When CCHCCHCHCC(a) → CCHCHCCHC(a) + C(a) on the ruthenium (0001) surface is calculated with rev-vdW-DF2 (remark: this method missed its lab check), the activation energy from the adsorbed reactant is 1.12 eV. We ran RPBE//rev-vdW-DF2 on the dissociation of adsorbed CCHCHCHCC into adsorbed CCCHCHCC and H on Mo(111) and found that its activation energy from the adsorbed reactant is 0.77 eV.